{"formula": "Pca2₁ ZrO2 with 3.12% Ca on cation sites, compensated by vacancies on 1.56% of O sites", "case": "(111) film at +1% biaxial strain, one quasi-random Zr31CaO63 cell, uniform polarization reversal through the tetragonal structure", "xc": "HSE06 on r2SCAN+rVV10 geometries", "remark": "not checked against measurements", "switching barrier [meV per formula unit]": 23.9}
{"formula": "scandium-doped wurtzite GaN (8.33% of cation sites)", "case": "(0001) film at -3% biaxial strain, one quasi-random Ga44Sc4N48 cell, lowest unconstrained path found for polarization reversal in 48 formula units", "xc": "GGA-PBEsol", "remark": "not checked against measurements", "switching barrier [meV per formula unit]": 115.0}
{"formula": "scandium-doped wurtzite GaN (25% of cation sites)", "case": "stress-free, one quasi-random Ga36Sc12N48 cell, uniform polarization reversal through the layered hexagonal structure", "xc": "r2SCAN+rVV10", "remark": "not checked against measurements", "switching barrier [meV per formula unit]": 268.2, "energy of the reversed state relative to the start, with the dopants left in place [meV per formula unit]": 2.2}
{"formula": "wurtzite AlN with Zn on 12.5% of the cation sites and compensating vacancies on 4.17% of the N sites", "case": "stress-free, one quasi-random Al42Zn6N46 cell, lowest unconstrained path found for polarization reversal in 48 formula units", "xc": "r²SCAN", "remark": "not checked against measurements", "switching barrier [meV per formula unit]": 75.1}
{"formula": "Pca2₁ Hf0.5Zr0.5O2 with 3.12% Mg on cation sites, compensated by vacancies on 1.56% of O sites", "case": "(111) film at 0% biaxial strain, one quasi-random Zr16Hf15MgO63 cell, lowest unconstrained path found for polarization reversal in 32 formula units", "xc": "r²SCAN", "remark": "not checked against measurements; its saddle is one of uniform reversal", "switching barrier [meV per formula unit]": 46.1}
{"formula": "Al-doped polar orthorhombic (Pca2_1) ZrO2 with Al on 6.25% of cation sites, compensating vacancies on 1.56% and uncompensated vacancies on 3.12% of the O sites", "case": "stress-free, one quasi-random Zr30Al2O61 cell, uniform polarization reversal with oxygen crossing the cation planes, through Pbcm", "xc": "r²SCAN", "remark": "not checked against measurements", "switching barrier [meV per formula unit]": 150.9, "energy of the reversed state relative to the start, with the dopants left in place [meV per formula unit]": 55.0, "spontaneous polarization (half the charge switched along c) [μC/cm²]": 72.3}
{"formula": "Pca2₁ HfO2 with 3.12% Ni on cation sites, compensated by vacancies on 1.56% of O sites", "case": "stress-free, one quasi-random Hf31NiO63 cell, lowest unconstrained path found for polarization reversal in 32 formula units", "xc": "r2SCAN+rVV10", "remark": "not checked against measurements", "switching barrier [meV per formula unit]": 57.0}
{"formula": "scandium-doped wurtzite GaN (50% of cation sites)", "case": "(0001) film at -1% biaxial strain, one quasi-random Ga24Sc24N48 cell, lowest unconstrained path found for polarization reversal in 48 formula units", "xc": "LDA", "remark": "not checked against measurements", "switching barrier [meV per formula unit]": 70.2}
{"formula": "polar orthorhombic (Pca21) HfO2 with Gd on 12.5% of the cation sites and Ta on 12.5% of the cation sites", "case": "stress-free, one quasi-random Hf24Gd4Ta4O64 cell, uniform polarization reversal through the tetragonal structure", "xc": "LDA", "remark": "not checked against measurements", "switching barrier [meV per formula unit]": 49.9, "energy of the reversed state relative to the start, with the dopants left in place [meV per formula unit]": -3.3, "spontaneous polarization (half the charge switched along c) [μC/cm²]": 55.8}
{"formula": "Hf0.5Zr0.5O2:Ce (Pca2₁, Ce on 6.25% of cation sites)", "case": "(111) film at -1% biaxial strain, one quasi-random Hf15Zr15Ce2O64 cell, lowest unconstrained path found for polarization reversal in 32 formula units", "xc": "GGA-PBEsol", "remark": "not checked against measurements", "switching barrier [meV per formula unit]": 37.8}
{"formula": "polar orthorhombic (Pca21) HfO2", "case": "(111) film at +3% biaxial strain, uniform polarization reversal with oxygen crossing the cation planes, through Pbcm", "xc": "r2SCAN+rVV10", "remark": "not checked against measurements", "switching barrier [meV per formula unit]": 193.7, "spontaneous polarization (half the charge switched along c) [μC/cm²]": 74.7, "spontaneous polarization (normal to the film) [μC/cm²]": 42.1}
{"formula": "Pca2₁ ZrO2 with 3.12% Sr on cation sites, compensated by vacancies on 1.56% of O sites", "case": "(001) film at -3% biaxial strain, one quasi-random Zr31SrO63 cell, uniform polarization reversal with the polar and spacer layers swapping roles", "xc": "r2SCAN+rVV10", "remark": "not checked against measurements", "switching barrier [meV per formula unit]": 56.8, "energy of the reversed state relative to the start, with the dopants left in place [meV per formula unit]": 31.5, "spontaneous polarization (half the charge switched along c) [μC/cm²]": 58.4}
{"formula": "boron-doped wurtzite Al0.67Sc0.33N (2.08% of cation sites)", "case": "stress-free, one quasi-random Al31Sc16BN48 cell, lowest unconstrained path found for polarization reversal in 48 formula units", "xc": "HSE06 on r2SCAN+rVV10 geometries", "remark": "not checked against measurements", "switching barrier [meV per formula unit]": 51.5}
{"formula": "Pca2₁ Hf0.5Zr0.5O2 with 6.25% Sc on cation sites, compensated by vacancies on 1.56% of O sites", "case": "(001) film at +1% biaxial strain, one quasi-random Hf15Zr15Sc2O63 cell, uniform polarization reversal with the polar and spacer layers swapping roles", "xc": "HSE06 on r2SCAN+rVV10 geometries", "remark": "not checked against measurements; may be too low, as this method's own top may lie elsewhere", "switching barrier [meV per formula unit]": 25.3}
{"formula": "boron-doped wurtzite Al0.67Sc0.33N (16.7% of cation sites)", "case": "(0001) film at -1% biaxial strain, one quasi-random Al24Sc16B8N48 cell, lowest unconstrained path found for polarization reversal in 48 formula units", "xc": "HSE06 on r2SCAN+rVV10 geometries", "remark": "not checked against measurements", "switching barrier [meV per formula unit]": 50.8}
{"formula": "Pca2₁ HfO2 with 3.12% Ca on cation sites, compensated by vacancies on 1.56% of O sites", "case": "(111) film at -1% biaxial strain, one quasi-random Hf31CaO63 cell, lowest unconstrained path found for polarization reversal in 32 formula units", "xc": "LDA", "remark": "not checked against measurements", "switching barrier [meV per formula unit]": 40.2}
{"formula": "ZrO2:Ge (Pca2₁, Ge on 6.25% of cation sites)", "case": "(111) film at -1% biaxial strain, one quasi-random Zr30Ge2O64 cell, uniform polarization reversal with oxygen crossing the cation planes, through Pbcm", "xc": "GGA-PBEsol", "remark": "not checked against measurements", "switching barrier [meV per formula unit]": 133.8, "energy of the reversed state relative to the start, with the dopants left in place [meV per formula unit]": -5.6, "spontaneous polarization (half the charge switched along c) [μC/cm²]": 75.1}
{"formula": "lanthanum-doped wurtzite Al0.75Sc0.25N (8.33% of cation sites)", "case": "(0001) film at +3% biaxial strain, one quasi-random Al32Sc12La4N48 cell, uniform polarization reversal through the layered hexagonal structure", "xc": "GGA-PBEsol", "remark": "not checked against measurements", "switching barrier [meV per formula unit]": 136.7, "energy of the reversed state relative to the start, with the dopants left in place [meV per formula unit]": 23.5, "spontaneous polarization (half the charge switched along c) [μC/cm²]": 89.1}
{"formula": "Hf0.5Zr0.5O2:Te (Pca2₁, Te on 6.25% of cation sites)", "case": "stress-free, one quasi-random Hf15Zr15Te2O64 cell, lowest unconstrained path found for polarization reversal in 32 formula units", "xc": "LDA", "remark": "not checked against measurements", "switching barrier [meV per formula unit]": 51.6}
{"formula": "Pca2₁ ZrO2 with 6.25% In on cation sites, compensated by vacancies on 1.56% of O sites", "case": "stress-free, one quasi-random Zr30In2O63 cell, uniform polarization reversal with oxygen crossing the cation planes, through Pbcm", "xc": "LDA", "remark": "not checked against measurements", "switching barrier [meV per formula unit]": 147.2, "energy of the reversed state relative to the start, with the dopants left in place [meV per formula unit]": 12.0, "spontaneous polarization (half the charge switched along c) [μC/cm²]": 67.2}
{"formula": "orthorhombic HfO2 (Pca21, No. 29) with 6.25% of its cations replaced by Al, one (001) cation plane being filled before the adjacent one is started, and 1.56% of its O sites left vacant to balance the charge", "case": "stress-free, Hf30Al2O63 cell, lowest unconstrained path found for polarization reversal in 32 formula units", "xc": "r2SCAN+rVV10", "remark": "not checked against measurements", "switching barrier [meV per formula unit]": 55.5}
{"formula": "noncentrosymmetric orthorhombic Pca2₁ polymorph of Hf0.5Zr0.5O2", "case": "(111) film at 0% biaxial strain, one quasi-random Hf16Zr16O64 cell, uniform polarization reversal through the tetragonal structure", "xc": "GGA-PBEsol", "remark": "not checked against measurements", "switching barrier [meV per formula unit]": 59.5, "spontaneous polarization (half the charge switched along c) [μC/cm²]": 54.5}
{"formula": "HfO2 in the polar orthorhombic Pca2_1 structure with Gd replacing 3.12% and Sc replacing 3.12% of the cations, charge-balanced by vacancies on 1.56% of the O sites", "case": "stress-free, one quasi-random Hf30GdScO63 cell, uniform polarization reversal through the tetragonal structure", "xc": "HSE06 on r2SCAN+rVV10 geometries", "remark": "not checked against measurements", "switching barrier [meV per formula unit]": 62.9}
{"formula": "ZrO2 in the polar orthorhombic Pca2_1 structure with La replacing 12.5% and Ge replacing 6.25% of the cations, charge-balanced by vacancies on 3.12% of the O sites", "case": "stress-free, one quasi-random Zr26La4Ge2O62 cell, uniform polarization reversal with oxygen crossing the cation planes, through Pbcm", "xc": "GGA-PBEsol", "remark": "not checked against measurements; the polar phase is strongly distorted; a more distorted form of the stress-free polar phase is lower; includes an atom's hop to another site", "switching barrier [meV per formula unit]": 180.3, "energy of the reversed state relative to the start, with the dopants left in place [meV per formula unit]": 28.6, "spontaneous polarization (half the charge switched along c) [μC/cm²]": 73.2}
{"formula": "Pca2₁ Hf0.5Zr0.5O2 with 6.25% Ga on cation sites, compensated by vacancies on 1.56% of O sites", "case": "(001) film at +1% biaxial strain, one quasi-random Hf15Zr15Ga2O63 cell, lowest unconstrained path found for polarization reversal in 32 formula units", "xc": "r²SCAN", "remark": "not checked against measurements; the path passes a structure below both polar states", "switching barrier [meV per formula unit]": 13.1}
{"formula": "wurtzite GaN with Y on 8.33% of the cation sites", "case": "(0001) film at +3% biaxial strain, one quasi-random Ga44Y4N48 cell, uniform polarization reversal through the layered hexagonal structure", "xc": "LDA", "remark": "not checked against measurements", "switching barrier [meV per formula unit]": 366.9, "energy of the reversed state relative to the start, with the dopants left in place [meV per formula unit]": 0.3}
{"formula": "Pca2₁ Hf0.5Zr0.5O2 with 6.25% Y on cation sites, compensated by vacancies on 1.56% of O sites", "case": "(001) film at 0% biaxial strain, one quasi-random Hf15Zr15Y2O63 cell, uniform polarization reversal with oxygen crossing the cation planes, through Pbcm", "xc": "r²SCAN", "remark": "not checked against measurements", "switching barrier [meV per formula unit]": 161.3, "energy of the reversed state relative to the start, with the dopants left in place [meV per formula unit]": 3.6, "spontaneous polarization (half the charge switched along c) [μC/cm²]": 67.9}
{"formula": "polar orthorhombic (Pca21) ZrO2 with Sc on 6.25% of the cation sites and compensating vacancies on 1.56% of the O sites", "case": "(001) film at 0% biaxial strain, one quasi-random Zr30Sc2O63 cell, lowest unconstrained path found for polarization reversal in 32 formula units", "xc": "GGA-PBEsol", "remark": "not checked against measurements; the path passes a structure below both polar states", "switching barrier [meV per formula unit]": 27.6}
{"formula": "Ce-doped Pca21 HfO2, 6.25% of cation sites, with (010)-layered dopants occupying adjacent cation planes in sequence", "case": "stress-free, Hf30Ce2O64 cell, uniform polarization reversal with oxygen crossing the cation planes, through Pbcm", "xc": "r²SCAN", "remark": "not checked against measurements", "switching barrier [meV per formula unit]": 182.1, "energy of the reversed state relative to the start, with the dopants left in place [meV per formula unit]": -0.1, "spontaneous polarization (half the charge switched along c) [μC/cm²]": 70.4}
{"formula": "HfO2:(La,F) in the polar Pca2₁ phase, 12.5% cation-site La and 6.25% anion-site F", "case": "stress-free, one quasi-random Hf28La4O60F4 cell, uniform polarization reversal with oxygen crossing the cation planes, through Pbcm", "xc": "HSE06 on r2SCAN+rVV10 geometries", "remark": "not checked against measurements", "switching barrier [meV per formula unit]": 173.8}
{"formula": "polar orthorhombic (Pca21) HfO2 with La on 12.5% of the cation sites and W on 6.25% of the cation sites", "case": "stress-free, one quasi-random Hf26La4W2O64 cell, uniform polarization reversal with oxygen crossing the cation planes, through Pbcm", "xc": "HSE06 on r2SCAN+rVV10 geometries", "remark": "not checked against measurements", "switching barrier [meV per formula unit]": 190.9}
{"formula": "Pca2₁ HfO2 with 3.12% Mg on cation sites, compensated by vacancies on 1.56% of O sites", "case": "(001) film at -2% biaxial strain, one quasi-random Hf31MgO63 cell, uniform polarization reversal with the polar and spacer layers swapping roles", "xc": "r²SCAN", "remark": "not checked against measurements", "switching barrier [meV per formula unit]": 82.7, "energy of the reversed state relative to the start, with the dopants left in place [meV per formula unit]": 24.3, "spontaneous polarization (half the charge switched along c) [μC/cm²]": 55.4}